First-principles data

compound  symmetry  method  remark  result
film of MgB2 (10-11) [P6/mmm] on PdSe2 (001) [Pbca]  -  r2SCAN+rVV10  this method failed a lab check: work of separation  work of interfacial separation 1.33 J/m2
Cmcm ZrSi(111) on P6/mmm MgB2(10-11)  -  r2SCAN+rVV10  -  work of interfacial separation 2.19 J/m2; shortest interatomic distance across the interface 2.03 Å; V_CPD 0.597 eV
film of ScNi2 (111) [Fd-3m] on ZnTe (110) [F-43m]  -  r2SCAN+rVV10  this method failed a lab check: work of separation  work of interfacial separation 1.96 J/m2
4H-SiC covered by a-Hf2Ta2O9  -  r2SCAN with hybrid band edges  a learned potential made the glass  hole barrier height 2.21 eV
P-43m Cu3NbS4(110) on Fd-3m Si(110), fit 2  -  r2SCAN+rVV10 with HSE06 band edges  -  band offset VBM(film) − VBM(substrate) -0.905 eV; band offset CBM(film) − CBM(substrate) 0.557 eV
film of Ni2Si (001) [Pnma] on Nb3Si2 (111) [P4/mbm]  -  r2SCAN+rVV10  -  work of interfacial separation 4.09 J/m2; shortest interatomic distance across the interface 2.17 Å; V_CPD 0.609 eV
Im-3m Mo(110) on P-3m1 CaMg2As2(0001), fit 3  -  r2SCAN+rVV10  this method failed a lab check: work of separation  work of interfacial separation 1.71 J/m2
film of CoAl (110) on TaN-terminated Ta2N (10−11)  -  r2SCAN+rVV10  -  work of separation (WoS) 2.81 J/m2; Wad (capped at 2γ_metal) 2.81 J/m2; contact angle θ 87.0 °; interface distance d_int 1.95 Å
F-43m BeTe(100) on F-43m ZnTe(100), fit 2  -  r2SCAN+rVV10 with HSE06 band edges  -  band offset VBM(film) − VBM(substrate) 0.0991 eV; band offset CBM(film) − CBM(substrate) 0.449 eV
RbCaF3 (100) [Pm-3m] on a NiF2 (100) [P4_2/mnm] substrate, coincidence cell 3  -  r2SCAN+rVV10 with HSE06 band edges  -  band offset VBM(film) − VBM(substrate) -1.75 eV; band offset CBM(film) − CBM(substrate) 0.974 eV
Ag(111) on LaAlO3(10−14) (rhombohedral perovskite structure)  -  r2SCAN+rVV10  this method failed a lab check: a work of adhesion's change between two substrates  work of separation (WoS) 0.770 J/m2; Wad (capped at 2γ_metal) 0.768 J/m2; contact angle θ 112 °
FeCo4Ni7  P-1, No. 2  r2SCAN  -  shear modulus 104 GPa; modulus of elasticity 268 GPa
4H-SiC covered by a-Hf0.6Ga0.4O1.8  -  dielectric-dependent PBE0  a learned potential made the glass  theoretical Eg of the dielectric 5.78 eV
film of RuB2 (110) [Pmmn] on CaZn2P2 (0001) [P-3m1], coincidence cell 3  -  r2SCAN+rVV10  this method failed a lab check: work of separation  work of interfacial separation 1.29 J/m2
I-42d MgSiAs2(100) on Pn-3m Cu2O(111)  -  r2SCAN+rVV10  -  work of interfacial separation 1.73 J/m2; shortest interatomic distance across the interface 1.66 Å; dipole potential step across the interface 0.0429 eV
Ca6TiO8  Fm-3m, No. 225  r2SCAN  -  magnetic moment per atom 0.00 Bohr magnetons per atom
film of LaCuOS (101) [P4/nmm] on BaCu2S2 (001) [Pnma]  -  r2SCAN+rVV10  -  work of interfacial separation 1.48 J/m2; shortest interatomic distance across the interface 2.00 Å; dipole potential step across the interface -0.711 eV
Mg2ZnO3  Immm, No. 71  r2SCAN  -  magnetic moment per atom 0.00 Bohr magnetons per atom
HfGe2 on GaSb(110)  -  r2SCAN  -  interfacial energy per unit area (γ_int) 0.619 J/m2
double-layer MoSe2  -  r2SCAN+rVV10  this method failed a lab check: work of separation  interlayer separation energy 0.353 J/m2
Fm-3m Ag(111) on C2/c LaNbO4(110), fit 3  -  r2SCAN+rVV10 with HSE06 band edges  this method failed a lab check: a barrier's change between two metals on one substrate  Schottky barrier Φn 2.47 eV; Schottky barrier Φp 2.79 eV
film of BN (0001) [P6_3/mmc] on CuAlS2 (101) [I-42d]  -  r2SCAN+rVV10  -  work of interfacial separation 0.261 J/m2; shortest interatomic distance across the interface 3.13 Å; dipole potential step across the interface -0.253 eV
Hf3Ga gate electrode on a-ZrO2  -  r2SCAN with HSE06 band edges  a learned potential made the glass; doubtful  Schottky barrier Φp 4.22 eV
In0.1875Al0.125Ga0.6875As0.4375P0.5625/In0.4375Ga0.5625As0.8125P0.1875 heterojunction (substrate: GaAs(001))  -  HSE06 + spin-orbit coupling  -  band offset CBM(second layer) − CBM(first layer) -0.487 eV; band offset VBM(first layer) − VBM(second layer) -0.350 eV; theoretical bandgap of the first layer 1.82 eV; theoretical bandgap of the second layer 0.985 eV